Calculated properties

formula  space group  case  theory  remark  result
Y<sub>3</sub>Au<sub>2</sub>Zn<sub>3</sub>  Cmcm  (110) face, 8.1 Å film  r2SCAN  -  density of states within about 0.2 eV of the Fermi level 0.755 states/eV per atom
Hg<sub>2</sub>ZnO<sub>3</sub>  Cmc2<sub>1</sub>  -  PBEsol  -  calculated gap between filled and empty levels 0.000 eV
beta-InSe  -  Mn<sub>In</sub>, 1 in 16  rev-vdW-DF2  -  net spin moment of the cell 3.99 μB; largest spin moment on one atom 3.861 μB
RbCuMnTeS  C222<sub>1</sub>  -  PBEsol  not the ground state  formation energy -0.54 eV/atom